Ge3Se2Te in P21/m, S substituting for Te, 1 in 8; GGA-PBEsol; lattice parameter along the a axis: 6.740 Å; b lattice parameter: 3.938 Å; length of lattice vector c: 10.91 Å; average nearest-neighbor distance at the 6-coordinate dopant site: 2.901 Å; volume change per atom: -0.640 %
Ga$_5$As$_4$Sb in I$\bar{4}$m2; GGA-PBEsol; E$_{form}$: -0.26 eV/atom